initially bare anatase TiO2(001) carrying 3.1 substitutional S per nm² on O sites, 1.28 nm² cell by r²SCAN+rVV10 (remark: from a provisional projection; the starting surface has a lower form) -> mean ICOHP of the intact Ti–O back bonds before modification, for surface Ti bonded to 1 S of the added atoms -4.46 eV, ICOHP_avg,after of retained Ti–O back bonds for surface Ti coordinated by 1 added S -4.62 eV
initially bare rutile SnO2(110) surface at HBr coverage of 2.3 nm⁻², 1.29 nm² cell by r²SCAN+rVV10 (remark: from a provisional projection; sensitive to the slab's thickness) -> mean ICOHP of the intact Sn–O back bonds before modification, for surface Sn bonded to 1 Br of the added atoms -5.00 eV, ICOHP_avg,after of retained Sn–O back bonds for surface Sn coordinated by 1 added Br -4.33 eV
initially bare TiO2-terminated tetragonal SrTiO3(001) surface with 2 F in place of each of 5.0 O per nm², 1.21 nm² cell by r²SCAN+rVV10 (remark: a rebuilt layer, which a real surface needn't reach; from a provisional projection; the slab may be too thin) -> mean ICOHP of the intact Ti–O back bonds before modification, for surface Ti bonded to 3 F of the added atoms -4.95 eV, ICOHP_avg,after of retained Ti–O back bonds for surface Ti coordinated by 3 added F -5.77 eV
initially bare α-Al2O3(1-102), after replacing 12.3 O per nm² by S, 1.22 nm² cell by r²SCAN+rVV10 (remark: a rebuilt layer, which a real surface needn't reach; from a provisional projection) -> mean ICOHP of the intact Al–O back bonds before modification, for surface Al bonded to 1 S of the added atoms -4.55 eV, ICOHP_avg,after of retained Al–O back bonds for surface Al coordinated by 1 added S -5.52 eV